First-principles data

According to HSE06, Y6PSb5 (space group C2/m) has a theoretical band gap of 0.00 eV.

According to HSE06, CaZn2GaAl (space group Imm2) has a theoretical band gap of 0.00 eV.